Calculations on ordered GeS0.5Se0.5 (Amm2) with rev-vdW-DF2 yield a ρ of 4.922 g/cm3, a ⟨dNN⟩ of 2.457 angstrom, an a of 3.966 angstrom, a b of 3.949 angstrom, a cell length c of 11.04 angstrom and a first-shell ⟨d⟩ at the Ge site of 2.686 angstrom.
Calculations on NiRuGe4 (R-3m) (+3% (11-20) biaxial strain) with DFT (r2SCAN) yield an electronic density of states near the Fermi level (within about 0.2 eV) of 0.456 states/eV per atom.
Calculations on TaMo2 (I4/mmm) with DFT (LDA) yield a formation enthalpy of -0.17 eV per atom.
With EAM (force field), we obtain for Ni5Fe (P-3m1) (at p = 2 GPa) a mean atomic volume of 10.7 Å³/atom.
With DFT (PBE), we obtain for Ga5AlP6 (Cm) a formation enthalpy of -0.45 eV per atom.
With DFT (LDA), we obtain for a 2D slab of VS2 (+1.5% in-plane uniaxial strain perpendicular to the shortest lattice vector) (remark: without LO-TO splitting) a highest-frequency Γ mode without LO–TO splitting of 454 cm^-1.
With PET-OMAD-S (machine-learned potential), we obtain for HfZr2TaO8 (P-4m2) (-3% biaxial strain in the (100) plane) an energy relative to the unstrained structure of 21.53 meV atom⁻¹ and a mean in-plane stress (negative in compression) of -10.82 GPa.
Calculations on ZrAl2SrO6 (P4/mmm) (at p = 6 GPa) with DFT (PBEsol) yield an electron effective mass of 0.58 m₀.